Simulation summary

Within PBEsol on r2SCAN geometries, one impact of a neutral 25 eV Ar atom on reconstructed bare β-Si3N4(0001) (incident along the normal, aimed at a point 0.1 Å from the highest Si atom, on a line that passes 0.10 Å from Si 0.6 Å below the top and 1.66 Å from N at the top, slab at 0 K, at the moment of the greatest force on the projectile) (remark: not checked against measurements; one trajectory, not a mean) is found to have a potential energy with respect to the substrate at rest and the projectile at infinite separation of 13.96 eV.
Within ωB97M-V//ωB97X-D3(BJ), the gas-phase abstraction W((CH3)3CN)2(N(CH3)2)2 + CH3 → W(CH3C(CH2)(CH3)N)((CH3)3CN)(N(CH3)2)2 + CH4 is found to have a transmission coefficient κ (Eckart tunneling, highest TS, 100 °C) of 14, a transmission coefficient κ (Eckart tunneling, highest TS, 200 °C) of 4.6, a transmission coefficient κ (Eckart tunneling, highest TS, 300 °C) of 2.7 and a transmission coefficient κ (Eckart tunneling, highest TS, 400 °C) of 2.1.
the gas-phase dissociation MnCp(CO)2(NCMe)⁻ (in loosely held pieces) → Mn(CO)2(NCMe)⁻ + Cp (NCMe: acetonitrile) was studied in ωB97M-V//ωB97X-D3(BJ) (remark: not checked against measurements; the double hybrid and the other functionals disagree; the ion may have a lower form; a ground state's spin is unsure; spin-contaminated), where its D(0 K) equals 3.14 eV.
A nearest-neighbor P_Si–La_Hf pair in zircon-type hafnium silicate (charge +1, spin 1/2, about C2v symmetry, nucleus: O with 1 Si at 1.62 Å, 1 Hf at 2.20 Å and 1 La at 2.29 Å, 2.64 Å from the atom with the most spin, mean of 2 alike) was studied in HSE06, where its ¹⁷O isotropic hyperfine coupling constant equals -18.1 MHz, its anisotropic ¹⁷O hyperfine coupling constant b (A∥ = a + 2b) equals -27.5 MHz, its ¹⁷O CQ equals 4.08 MHz, its η_EFG equals 0.30, its atomic spin population (Voronoi partitioning) equals 0.162 electrons and its Ns↑ − Ns↓ in the atom's PAW sphere equals 0.003 electrons.
Within DD-r2SCAN, a nearest-neighbor V_Si–N_C pair in 4H-silicon carbide (on the hexagonal site of C and the quasi-cubic site of Si, net spin 2 μB at charge -1 and 1 μB at charge -2) is found to have a transition level ε(-1/-2) measured from the VBM of 2.47 eV and a transition level ε(-1/-2) measured down from the CBM of 1.03 eV.
Within ωB97M-V//ωB97X-D3(BJ), the gas-phase ligand exchange Ni(tmeda)Cl2 + Al(C2H5)3 → Ni(tmeda)(C2H5)Cl + Al(C2H5)2Cl (tmeda: tetramethylethylenediamine) (remark: not checked against measurements; a ground state's spin is unsure) is found to have a H(products) − H(reactants) at 298 K of 22.1 kJ/mol, a molar Gibbs energy change on reaction at 100 °C and a pressure of 1 bar of 20.6 kJ/mol, a molar Gibbs energy change on reaction at 200 °C and a pressure of 1 bar of 20.0 kJ/mol, a molar Gibbs energy change on reaction at 300 °C and a pressure of 1 bar of 19.3 kJ/mol and a molar Gibbs energy change on reaction at 400 °C and a pressure of 1 bar of 18.7 kJ/mol.
Within r²SCAN, an additional S atom in a-Ti37Al27C36 (in one cell, at the highest saddle of the easiest endless path, with nearby atoms Al 2.24, Al 2.25, Al 2.35, Ti 3.14, Ti 3.14, Ti 3.28 Å away, without zero-point energy) (remark: not checked against measurements; a site's energy may be too low, if the glass itself settled; a cell of the glass isn't fully settled; the settled glass's own saddles weren't calculated, which makes the barrier unsure; a most stable site has a host atom moved to another place, and a lower one may have been missed; for H in metallic glasses such barriers are mostly above the measured ones; a learned potential made the glass) is found to have a diffusion barrier of 2.62 eV.
Within DD-PBE0 on HSE06 geometries, Hf on Si's site next to S on O's site in α-quartz SiO2 (P3221) (charge +1, spin 1/2, about C1 symmetry, nucleus: O with 1 Si at 1.61 Å and 1 Hf at 1.93 Å, 2.81 Å from the atom with the most spin) is found to have a ¹⁷O isotropic hyperfine coupling constant of -15.6 MHz, an anisotropic ¹⁷O hyperfine coupling constant b (A∥ = a + 2b) of -4.52 MHz, a ¹⁷O CQ of -2.99 MHz and an atomic spin population (Voronoi partitioning) of 0.029 electrons.